Calculated properties

LDA run on Bi2AsSb3Se4Te5, atomically thin sheet, +2.4% uniaxial strain along the shortest lattice vector, other dimensions fixed (remark: doubtful) finished: ionization energy = 5.26 eV
PET-OMat-S (machine-learned potential) run on rhombohedral ordered MnTe0.5Se0.5 (#166) finished: volume = 21.6 Å³ per atom
PBEsol run on cubic ordered Ba0.5Sr0.5TiO3 (#225), -3% uniaxial deformation along [111] finished: energy relative to the unstrained cell = 10.62 meV/atom, uniaxial stress, positive in tension = -9.383 GPa
PBE run on VFeSb (F-43m), on the lattice of NbFeSb finished: mean distance to the nearest neighbour = 2.579 Å, mean distance from the V site to its 4 nearest neighbours = 2.579 Å
r²SCAN run on TaWMoN3 (R3), -0.75% biaxial strain in the (0001) plane finished: lowest optical phonon at the zone centre (negative if imaginary) = 155.7 cm⁻¹
SevenNet-l3i5 (machine-learned potential) run on hexagonal trisodium antimonide (#194) (remark: without LO-TO splitting) finished: highest zone-center phonon = 181 cm⁻¹
PET-OMAD-S (machine-learned potential) run on tetragonal BaSr2Ge3O9 (#123), (110) plane strained biaxially by +1.5% finished: volume = 11.6 Å³ per atom
PBE+U run on orthorhombic EuCoGe2 (#71) finished: largest spin moment on one atom = 6.720 μB
PBEsol run on monoclinic ordered NbAs0.375P0.625 (#8) finished: volume = 16.1 Å³ per atom
PBE+D3(BJ)+SOC run on monoclinic ordered Sn0.5Si0.5O2 (#7) finished: hole mass (harmonic mean over directions) = 4.849 m_e
PBEsol run on cubic OsPb (#198) finished: formation energy = 1.07 eV per atom
PBE run on alpha-dilithium oxide, (001) plane strained biaxially by +2.4% finished: energy relative to the unstrained cell = 5.493 meV/atom, mean in-plane stress, positive in tension = 4.848 GPa
LDA run on Si2GeO6 (C222), -2% biaxial strain in the (001) plane finished: lattice constant a = 5.008 Å, lattice constant b = 8.804 Å, lattice constant c = 5.786 Å, density = 2.926 g/cm³, mean distance to the nearest neighbour = 1.618 Å, shortest distance from Si to its first shell of neighbours = 1.601 Å
PBEsol run on Ga5AlP6 (P31m) finished: volume = 20.1 Å³ per atom
PET-OMAD-S+D3(BJ) (machine-learned potential) run on tetragonal SnBiSbSe4 (#119) (remark: without LO-TO splitting) finished: highest zone-center phonon = 160 cm⁻¹
PBE run on spinel Lu2CdS4 finished: lattice constant a = 11.11 Å, density = 5.717 g/cm³, mean distance to the nearest neighbour = 2.606 Å; vs lab value: a = 11 Å (spinel), density = 5.85 g/cm³ (spinel)
GFN1-xTB (tight binding) run on Ti2CN (Pmm2), +0.8% uniaxial strain along [010] finished: energy relative to the unstrained cell = 0.693 meV/atom, uniaxial stress, positive in tension = 2.582 GPa
PBEsol run on tetragonal Ba2ScTaO6 (#123) finished: elastic constant C33 = 272.8 GPa, elastic constant C44 = 89.01 GPa, Poisson's ratio (Hill average) = 0.240, longitudinal speed of sound in a polycrystal = 6.400 km/s, transverse speed of sound in a polycrystal = 3.744 km/s, elastic Debye temperature = 515.2 K
r²SCAN run on tetragonal ordered Sc0.75Ga0.25N (#123) finished: elastic constant C33 = 386.6 GPa, elastic constant C44 = 169.7 GPa, Poisson's ratio (Hill average) = 0.205, longitudinal speed of sound in a polycrystal = 9.208 km/s, transverse speed of sound in a polycrystal = 5.612 km/s, elastic Debye temperature = 828.5 K
PBEsol run on Bi2Te2S, atomically thin sheet, both in-plane lattice constants changed by +1% finished: electron affinity = 4.59 eV
PBE+D3(BJ) run on trigonal ordered Ti0.25Hf0.75SeTe (#156) finished: density = 7.649 g/cm³, mean distance to the nearest neighbour = 2.722 Å, lattice constant a = 3.745 Å, lattice constant c = 25.20 Å, mean distance from the Hf site to its 6 nearest neighbours = 2.734 Å
PBEsol run on macedonite (lead(II) titanate), (001) plane strained biaxially by +1.6% finished: energy relative to the unstrained cell = 3.435 meV/atom, mean in-plane stress, positive in tension = 2.926 GPa
HSE06@PBE run on trigonal GaAl2Sb3 (#156), -1.2% uniaxial deformation along [0001] finished: computed band gap = 0.85 eV
PBEsol run on rhombohedral lithium nitrate (#167), uniaxial ε_[11-20] = +1%, ε_⊥ = 0 finished: energy relative to the unstrained cell = 0.046 meV/atom, uniaxial stress, positive in tension = 0.995 GPa